According to PBEsol, CaCoNiSi$_2$ (calcium cobalt nickel silicide) (space group I-4m2) has a theoretical bandgap of 0.00 eV.
At the r2SCAN level, intermetallic TaCo$_2$Ni (space group I-4m2) shows a net magnetization of 0.52 Bohr magnetons per atom.
At the HISS level, intermetallic La$_6$Co$_2$Ni (space group P-31m) shows a theoretical bandgap of 0.00 eV.
At the MACE-MPA-0 (machine-learned potential) level, Ag$_2$SrO$_2$ (silver strontium oxide) (space group P-3m1) shows a VRH shear modulus G of 30.10 GPa, an E$_{VRH}$ of 80.45 GPa, a single-crystal elastic constant C11 of 119.5 GPa, a single-crystal elastic constant C12 of 54.87 GPa, a single-crystal elastic constant C13 of 70.46 GPa and a single-crystal elastic constant C33 of 108.0 GPa.
At the PBEsol+DMFT level, Y$_2$Nb$_2$CSi$_2$ (space group C2/m) shows a largest long-lived d-shell local moment in the paramagnetic state of 0.119 μB, a maximum instantaneous local moment of a d shell of 1.703 μB and a quasiparticle mass enhancement factor m*/m$_b$ of 1.057.
At the r2SCAN level, Ni3AlZn2Ga (space group C2/m) (-1.6% biaxial strain in the (010) plane) shows a distance from Zn to its farthest first-shell neighbor of 2.453 Å and an out-of-plane strain ε$_⊥$ for the (010) orientation of 1.157 %.
At the r2SCAN+SOC level, Ta2Re4W (space group C2/m) shows a volume per atom of 15.7 Å³/atom.
According to LDA+U, C$_8$H$_4$Cr$_2$O$_8$P$_2$ (space group Cmce) has an average electron effective mass of 3.77 m_0.